Computed values

* potassium gold sulfide (KAuS3) (space group C2/c), neutral vacancy on the sulfur sublattice (4-fold site), cell size N_atoms = 30: HSE06 hybrid DFT calculated largest Eg near the Fermi energy 2.350 eV, calculated HOMO-LUMO energy gap ΔEHL 2.350 eV